First-principles data

| Crystal | Symmetry | Theory | Result |
|---|---|---|---|
| monoclinic BaSrCuAsO | Pm | HSE06 | mass density 5.484 g/cc; mean distance to the closest neighbouring atom 2.346 Å; a-axis lattice constant 6.834 Å; unit-cell parameter b 4.129 Å; unit-cell parameter c 8.562 Å; lattice angle β of the conventional cell 108.0 degrees |
| TaNbP4 | P-1 | r²SCAN | mass density 6.883 g/cc; mean distance to the closest neighbouring atom 2.454 Å; a-axis lattice constant 4.726 Å; unit-cell parameter b 6.586 Å; unit-cell parameter c 6.822 Å; average distance between Nb and its 11 nearest neighbours 2.761 Å |
| hexagonal Sc12Ir2Te3Se | P-6 | r²SCAN | mass density 5.883 g/cc; mean distance to the closest neighbouring atom 2.848 Å; a-axis lattice constant 7.693 Å; unit-cell parameter c 7.631 Å; average distance between Te and its 9 nearest neighbours 3.038 Å; average distance between Se and its 9 nearest neighbours 2.978 Å |
| orthorhombic Cu5AlZnGa | Fmm2 | PBEsol | mass density 8.069 g/cc; mean distance to the closest neighbouring atom 2.504 Å; average distance between Zn and its 12 nearest neighbours 2.655 Å; average distance between Al and its 12 nearest neighbours 2.654 Å |